Task: estimate the r2SCAN result for P on Si's site next to Zr on Si's site in alpha-quartz SiO2 (P3221) (charge +1, C1 symmetry).
Answer: mean distance from P to 4 O neighbours (for the defect's P) 1.531 Å and net spin moment 0 μB